Simulation summary

IrCuAl4 intermetallic (space group I422), (1 0 0) surface plane, d_slab = 6.0 Å by DFT (PBE) (remark: doubtful) → density of electronic states g(E) within roughly 0.2 eV on either side of the Fermi level 0.348 states/eV per atom
TiMo intermetallic (space group Cmme) by DFT (PBE) → density of electronic states g(E) within roughly 0.2 eV on either side of the Fermi level 1.361 states/eV per atom
hafnium niobium nitride Hf2NbN3 (space group Immm), (0 0 1) surface plane, d_slab = 9.5 Å by revPBE → density of electronic states g(E) within roughly 0.2 eV on either side of the Fermi level 0.488 states/eV per atom
zirconium titanium silicide ZrTiSi4 (space group Amm2) by DFT-LDA → density of electronic states g(E) within roughly 0.2 eV on either side of the Fermi level 0.227 states/eV per atom
rutile chromium dioxide (space group P42/mnm) by DFT (PBEsol) → density of electronic states g(E) within roughly 0.2 eV on either side of the Fermi level 0.247 states/eV per atom, spin polarization ratio near the Fermi energy 100 %, largest local magnetic moment (spin contribution) 1.718 μB
Pt2Se3Te (space group P3m1) by DFT-LDA → density of electronic states g(E) within roughly 0.2 eV on either side of the Fermi level 0.314 states/eV per atom
Ag3In, (10-10) film, about 8 Å thick, with Sb for the outermost In by WC (remark: doubtful) → density of electronic states g(E) within roughly 0.2 eV on either side of the Fermi level 0.444 states/eV per atom
CoAgSn2 (space group Pmn21), (010) surface, 13.8 Å film by r2SCAN meta-GGA → density of electronic states g(E) within roughly 0.2 eV on either side of the Fermi level 0.622 states/eV per atom
TiGeSi, slab cut parallel to the (010) plane, thickness: approx. 9 Å, indexing: ordered cell, substitution: Pd for outermost Ge by WC → density of electronic states g(E) within roughly 0.2 eV on either side of the Fermi level 0.695 states/eV per atom
copper (Cu) (space group Fm-3m), (1 1 0) surface plane, d_slab = 11.3 Å by DFT-LDA → density of electronic states g(E) within roughly 0.2 eV on either side of the Fermi level 0.285 states/eV per atom
FeCoNi (space group I4mm), (100) surface, 6.1 Å film by WC → density of electronic states g(E) within roughly 0.2 eV on either side of the Fermi level 0.983 states/eV per atom, spin polarization ratio near the Fermi energy -67.11 %, largest local magnetic moment (spin contribution) 3.006 μB
NiTe, (10-10) film, about 10 Å thick, with S for the outermost Te by SCAN → density of electronic states g(E) within roughly 0.2 eV on either side of the Fermi level 0.589 states/eV per atom
Co5Ge2Si3 (space group P4/mmm), (101) surface, 10.8 Å film by DFT (PBEsol) → density of electronic states g(E) within roughly 0.2 eV on either side of the Fermi level 0.619 states/eV per atom, spin polarization ratio near the Fermi energy 1.46 %, largest local magnetic moment (spin contribution) 0.612 μB
HfTiSi4 (space group Amm2), (010) surface, 7.2 Å film by DFT (PBE) → density of electronic states g(E) within roughly 0.2 eV on either side of the Fermi level 0.639 states/eV per atom
W2Mo intermetallic (space group Fmmm), (0 1 0) surface plane, d_slab = 8.9 Å by DFT-LDA → density of electronic states g(E) within roughly 0.2 eV on either side of the Fermi level 0.853 states/eV per atom
LuNi2B2C (space group I4/mmm), (100) surface, 6.9 Å film by DFT (PBE) → density of electronic states g(E) within roughly 0.2 eV on either side of the Fermi level 0.503 states/eV per atom
magnesium tin sulfide MgSnS2 (space group P4/mmm), (1 1 0) surface plane, d_slab = 8.4 Å by DFT (PBE) (remark: doubtful) → density of electronic states g(E) within roughly 0.2 eV on either side of the Fermi level 0.052 states/eV per atom
niobium molybdenum nitride NbMoN2 (space group P-6m2), (11-20) surface plane, d_slab = 7.3 Å by DFT (PBEsol) → density of electronic states g(E) within roughly 0.2 eV on either side of the Fermi level 0.416 states/eV per atom
hafnium zirconium nitride HfZrN2 (space group I41/amd), (0 0 1) surface plane, d_slab = 9.1 Å by DFT (PBE) → density of electronic states g(E) within roughly 0.2 eV on either side of the Fermi level 0.416 states/eV per atom
Ca2N (space group R-3m) by DFT (PBE) → density of electronic states g(E) within roughly 0.2 eV on either side of the Fermi level 0.303 states/eV per atom, mean Fermi velocity ⟨vF⟩ 4.597 10⁵ m/s
Mg3Cu5 (space group Amm2), (010) surface, 12.0 Å film by DFT-LDA (remark: doubtful: the k-mesh, or the interpolation on it, may be too coarse) → density of electronic states g(E) within roughly 0.2 eV on either side of the Fermi level 0.366 states/eV per atom
C49 zirconium disilicide(0 0 1) slab, d_slab = 7.4 Å by DFT (PBE) → density of electronic states g(E) within roughly 0.2 eV on either side of the Fermi level 0.403 states/eV per atom
Ge5SiC2 (space group P3m1) by DFT (PBEsol) → density of electronic states g(E) within roughly 0.2 eV on either side of the Fermi level 0.133 states/eV per atom
Hf2VCN2(0 1 0) slab (space group Imm2), d_slab = 4.4 Å by DFT (PBEsol) (remark: not the ground state; doubtful) → density of electronic states g(E) within roughly 0.2 eV on either side of the Fermi level 0.577 states/eV per atom